{"formula": "reaction Ti(CH3)Cl3* + SiCl3* → Ti(CH3)Cl2* + SiCl4* on C49-TiSi2(021) with Si termination (axis convention a < c < b)", "xc": "r2SCAN+rVV10//rev-vdW-DF2", "remark": "this method puts whole depositions too far uphill; an adsorbed state has a lower form, perhaps behind a barrier; the surface itself rearranges", "energy of reaction with all species adsorbed separately [eV]": -0.31}
{"formula": "bare (001) surface of monoclinic ZrO2", "case": "etch step F2(g) → 2 F (each on 2 Zr), with the surface's Zr-O and O-O formed, and Zr-O parted (F2 breaking its F-F bond), 1.07 nm² cell", "xc": "rev-vdW-DF2//r2SCAN+rVV10", "remark": "not checked against measurements; other bonds change too; the surface is metastable, as it has a lower form", "product energy with respect to the separated reactants [eV]": -5.72}
{"formula": "Nb2O5 (amorphous)", "case": "reaction Nb-O + HCl → Nb-Cl + H-O of one molecule with one Nb-O bond, at one 1.79 Å bond picked for a low transition state, with the attacked Nb bonded to 6 O, and the leaving O to 2 Nb at an angle of 144° to the bond", "xc": "r2SCAN+rVV10", "remark": "this method missed its lab check on reaction energies; a learned potential made the glass; other bonds change too; the search is unsure in glasses with a metal; the molecule falls apart with no barrier; the attacked bond doesn't fully break", "product-state energy with the free molecule plus empty glass as the zero of energy (negative = more stable) [eV]": -0.76}
{"formula": "H-transfer step from adsorbed CHC(O)CHC(O)O to the Pt(111) surface, CHC(O)CHC(O)O* → CC(O)CHC(O)O* + H*", "xc": "r2SCAN+rVV10//rev-vdW-DF2", "remark": "not checked against measurements", "energy of reaction with all species adsorbed separately [eV]": -0.06}
{"formula": "Ta3N5 (amorphous)", "case": "reaction Ta-N + HBr → Ta-Br + H-N of one molecule with one Ta-N bond, at one 2.06 Å bond picked for a low transition state, with the attacked Ta bonded to 6 N, and the leaving N to 3 Ta at angles of 103° and 119° to the bond", "xc": "r2SCAN+rVV10", "remark": "this method missed its lab check on reaction energies; a learned potential made the glass; other bonds change too; the search is unsure in glasses with a metal; the molecule falls apart with no barrier; the attacked bond doesn't fully break", "product-state energy with the free molecule plus empty glass as the zero of energy (negative = more stable) [eV]": -0.11}
{"formula": "β-Si3N4(0001) passivated by 6.0 NH2 and 6.0 NH per nm²", "case": "etch step (*N)2SiF2 + HF(g) + H2O(g) → (*N)SiF3 + *NH + H2O(g) (HF breaking the Si-N back bond, with H2O as the proton's relay; once the site has reacted with 1 HF; the site also has a dative bond to *NH2), 1.50 nm² cell", "xc": "ωB97M-V//r2SCAN+rVV10", "remark": "not checked against measurements", "energy of the separated products relative to the separated reactants [eV]": -0.71, "E(adsorbed products) − E(separated reactants) [eV]": -1.15}
{"formula": "reaction Al(CH3)* → Al* + CH3* on Al-terminated D023-ZrAl3(110)", "xc": "RPBE//rev-vdW-DF2", "remark": "this method puts whole depositions too far uphill", "energy of reaction with all species adsorbed separately [eV]": 0.17}
{"formula": "α-cristobalite SiO2(101) surface with 4.9 single silanol groups/nm²", "case": "reaction O-GaEt2* + O → O-GaEt(CH2CH2)* + OH (hydrogen abstraction by a radical; following O-H* + GaEt3 → O-GaEt2* + C2H6; the grafted Ga is bonded to one O and one OH of the surface), 1.63 nm² cell", "xc": "rev-vdW-DF2//r2SCAN+rVV10", "remark": "not checked against measurements", "E_rxn (non-interacting reactants to non-interacting products) [eV]": -0.43}
{"formula": "H-covered InN(0001) surface", "case": "reaction H* + H* → H2(g) (recombinative desorption) at two neighbouring top atoms (In-H and In-H), H on three top atoms in four, 1.30 nm² cell", "xc": "RPBE//r2SCAN+rVV10", "remark": "not checked against measurements", "energy of reaction to the separated products [eV]": 0.39}
{"formula": "cleavage of adsorbed SiHOC(CF3)(CHC(CF3)(O)) into surface-bound hexafluoroacetylacetonate and SiH on the (100) face of iridium", "case": "hfac: hexafluoroacetylacetonate", "xc": "optB88-vdW//rev-vdW-DF2", "remark": "not checked against measurements", "energy of reaction with all species adsorbed separately [eV]": -0.57}
{"formula": "amorphous SiOCN with 11 at.% H (Si40O40N18C10H14 model)", "case": "reaction Si-O + H2S → Si-SH + H-O of one molecule with one Si-O bond, at one 1.68 Å bond picked for a low product, with the attacked Si bonded to 2 O, 1 N and 1 C, and the leaving O to 2 Si at an angle of 153° to the bond", "xc": "r2SCAN+rVV10", "remark": "this method missed its lab check on reaction energies; the glass is a bond-switching model", "product-state energy with the free molecule plus empty glass as the zero of energy (negative = more stable) [eV]": -0.25}
{"formula": "surface reaction Si2H6(ads) → SiH3SiH2(ads) + H(ads) on Co/Si-terminated CoSi(100) initially covered with 8.5 Cl adatoms per nm²", "case": "1.17 nm² cell", "xc": "r2SCAN+rVV10//rev-vdW-DF2", "remark": "not checked against measurements; the surface itself rearranges; it may split as it lands; the layer rearranges into a higher form than its reference, and a lower one may exist; the slab's lower magnetic state isn't used", "energy of reaction with all species adsorbed separately [eV]": 0.27}